{"compound": "amorphous phase of InGaZnO₄ (270 K/ps quench)", "system": "In atom (bonded to 6 O; 3.22 Å from the defect) at interstitial H (charge -1; as a hydroxyl; nearest metals In at 2.4 Å, In at 2.6 Å, Zn at 2.6 Å, Zn at 2.8 Å and Ga at 2.9 Å)", "method": "LAK on r2SCAN geometries", "remark": "such values missed their lab check, which had only other elements; a learned potential made the glass; it may ionize in a larger cell; metals trap two of the electrons, and in HSE06 such forms are almost never as stable as charge +1; includes a lasting rearrangement of the glass", "quadrupole coupling C_Q of ¹¹⁵In [MHz]": 274}
{"compound": "In-Ga-Zn oxide (amorphous, 3:1:1 metal atomic ratio)", "system": "In atom (bonded to 5 O and 1 H; to 6 O without the defect; 2.33 Å from the defect) at an O vacancy holding one H (charge +1; as H on metal; the missing O was bonded to 4 In; nearest metals In at 2.1 Å, In at 2.3 Å, In at 2.3 Å, In at 2.5 Å and In at 3.1 Å)", "method": "r2SCAN meta-GGA", "remark": "such values missed their lab check, which had only other elements; a learned potential made the glass", "quadrupole coupling C_Q of ¹¹⁵In [MHz]": -236, "field-gradient asymmetry η": 0.32}
{"compound": "In-Zn-O in the amorphous phase (In:Zn at. ratio 2:1)", "system": "In atom (bonded to 5 O; 3.93 Å from the defect) at an O vacancy (charge +2; the missing O was bonded to 2 In and 2 Zn; nearest metals Zn at 2.0 Å, In at 2.2 Å, Zn at 2.3 Å, In at 2.4 Å and In at 3.6 Å)", "method": "r2SCAN meta-GGA", "remark": "such values missed their lab check, which had only other elements; a learned potential made the glass; includes a lasting rearrangement of the glass", "quadrupole coupling C_Q of ¹¹⁵In [MHz]": 165, "field-gradient asymmetry η": 0.32}
{"compound": "In-Ga-O in the amorphous phase (In:Ga at. ratio 2:1)", "system": "In atom (bonded to 5 O; 3.04 Å from the defect) at interstitial H (charge -1; as a hydroxyl; nearest metals Ga at 2.4 Å, In at 2.6 Å, Ga at 2.8 Å, In at 3.0 Å and In at 3.1 Å)", "method": "r2SCAN meta-GGA", "remark": "such values missed their lab check, which had only other elements; a learned potential made the glass; metals trap two of the electrons, and in HSE06 such forms are almost never as stable as charge +1", "quadrupole coupling C_Q of ¹¹⁵In [MHz]": 330, "field-gradient asymmetry η": 0.11}